Calculated properties

According to PBEsol, CuGaSn2O6 [R3] has a volume of 11.4 Å³ per atom.